DFT results

HSE06+D3(BJ)//r2SCAN+rVV10 predicts that a 2-atom manganese cluster adsorbed on the α-cristobalite SiO2(101) surface bearing 2.4 trimethylsiloxy and 2.4 OH groups per nm² (most stable cluster geometry obtained, surface reaction not included) (remark: the same calculation in r2SCAN+rVV10 missed its lab check; may include a change of the surface itself; an atom lies within the surface; rests on an intact structure that is metastable against reacting with the surface) has an average binding energy per atom of the supported cluster, free-atom reference (positive = bound) of 0.39 eV. DFT (PBEsol) predicts that a 4-atom Sn cluster on β-Si3N4(10-10) with 4.5 NH2 and 4.5 NH per nm² (most stable cluster geometry obtained, surface reaction not included) (remark: the same calculation in r2SCAN+rVV10 missed its lab check; may include a change of the surface itself; the program warned about an electronic state) has an average binding energy per atom of the supported cluster, free-atom reference (positive = bound) of 2.76 eV. DFT (PBEsol) gives Al(111)-supported Nb2 cluster (most stable cluster geometry obtained, surface reaction not included) (remark: the same calculation in r2SCAN+rVV10 missed its lab check; the program warned about an electronic state) an average binding energy per atom of the supported cluster, free-atom reference (positive = bound) of 5.73 eV. DFT (PBEsol) predicts that Nb_2 adsorbed on the (2×1) O/W(110) surface with 0.50 ML O in triply coordinated sites (putative global minimum, including any reaction with the surface) (remark: the same calculation in r2SCAN+rVV10 missed its lab check; it reacts with the surface, and a lower structure may well be missing; the program warned about an electronic state) has an average binding energy per atom of the supported cluster, free-atom reference (positive = bound) of 7.44 eV. rev-vdW-DF2 gives a cluster of 4 Nb atoms on adsorbate-free Ge(100) in the p(2×2) buckled-dimer reconstruction (most stable cluster geometry obtained, surface reaction not included) (remark: the same calculation in r2SCAN+rVV10 missed its lab check; an atom lies within the surface; the program warned about an electronic state; the flat form isn't level) an average binding energy per atom of the supported cluster, free-atom reference (positive = bound) of 6.55 eV. HSE06+D3(BJ)//r2SCAN+rVV10 gives Sn_2 on H-terminated Si(100)-(2×1), one H per dimer atom (most stable cluster geometry obtained, surface reaction not included) (remark: the same calculation in r2SCAN+rVV10 missed its lab check; rests on an intact structure that is metastable against reacting with the surface; the flat form isn't level) an average binding energy per atom of the supported cluster, free-atom reference (positive = bound) of 2.03 eV. DFT (PBEsol) predicts that Nb2 cluster adsorbed on monolayer WS2 (most stable cluster geometry obtained, surface reaction not included) (remark: the same calculation in r2SCAN+rVV10 missed its lab check; the program warned about an electronic state) has an average binding energy per atom of the supported cluster, free-atom reference (positive = bound) of 4.12 eV. DFT (PBEsol) gives a 4-atom Sn cluster on monolayer MoSe2 (lowest form found, unreacted with the surface) (remark: the same calculation in r2SCAN+rVV10 missed its lab check; a much lower form may have been missed; the program warned about an electronic state; the heaped form may be barely stable, or a saddle; the flat form isn't level) an average binding energy per atom of the supported cluster, free-atom reference (positive = bound) of 2.66 eV.